First-principles data

Calculations on an N atom (in C11H24N3Zr; bonded to 2 C and Zr, and to Hf of the surface) of reacted ZrCp(NMe2)3 (turned into C11H24N3Zr (with H from the slab, on Hf and O)) on OH-terminated m-HfO2(001) (7.6 bridging OH nm⁻²) (at a coverage of 0.95/nm²) with PBEsol ΔSCF on r2SCAN+rVV10 geometries (remark: its lab check passed, but had no case like this; other products may be lower) yield a N 1s core-level binding energy (CLBE, from the surface's pre-adsorption vacuum level, aligned to one measured peak) of 403.09 eV.